Computed values

compound & case & theory & remark & result \\
\hline
the reaction TiCpN* → Ti(Cp)* + N* on N/Ti-terminated TiN(100) & - & rev-vdW-DF2 & - & Ti-N separation at the saddle point for the dissociating bond 3.39 Å; imaginary frequency of the transition state (magnitude, rigid slab) 105 cm⁻¹; net QTAIM charge on the adsorbate in the transition state -0.23 e; ZPE(TS) − ZPE(reactant state) -0.04 eV \\
amorphous Al$_2$O$_3$ surface with F at an areal density of 7.2 atoms/nm² & surface Al atom (bonded to 4 O and F, and to F of the adsorbate; 1.7 Å below the adsorbate-free surface's top heavy atom) beside intact adsorbed XeF2, surface coverage 0.90 nm⁻² & HSE06 ΔSCF on r2SCAN+rVV10 geometries & its lab check passed, but had no case like this; one small patch, and a learned potential made the glass; the surface is metastable, as it has a lower form; at best metastable, as a reacted form is lower & E$_B$(Al 2p3/2) − E$_B$(substrate Al 2p3/2) 0.72 eV \\